DFT results

Compound  Case  Functional  Result
cyclohexa-1,3-diene on Mo(110) bearing 10.7 preadsorbed CO per square nanometre  1.12 nm² cell, chd: 1,3-cyclohexadiene  rev-vdW-DF2  longest C-C bond length within the adsorbate 1.54 Å
Co(iPr-dad)2 adsorbed on Si-terminated CoSi2(111) precovered with 5.4 Cl per nm²  1.49 nm² cell, iPr-dad: 1,4-diisopropyl-1,4-diazabutadiene  rev-vdW-DF2  longest C-C bond length within the adsorbate 1.53 Å; longest Co-N bond length within the adsorbate 1.93 Å; longest C-N bond length within the adsorbate 1.48 Å
Rh(hfac)(CO)2 adsorbed on Rh(211) precovered with 10.1 H per nm²  1.78 nm² cell, hfac: hexafluoroacetylacetonate  rev-vdW-DF2  longest C-C bond length within the adsorbate 1.53 Å; longest C-F bond length within the adsorbate 1.36 Å